DFT results

With r2SCAN+rVV10, we obtain for perovskite YScO₃(110) with a cubic CoSi₂(111) overlayer (remark: this method failed a lab check: work of separation) a work of separation of 1.41 J m-2.
Calculations on P4/mmm Ca3BN3(110) on Fm-3m Rb2Se(111) with r2SCAN+rVV10 with HSE06 band edges yield a VBM of Ca₃BN₃ relative to Rb₂Se of 1.97 eV and a CBM of Ca₃BN₃ relative to Rb₂Se of 0.629 eV.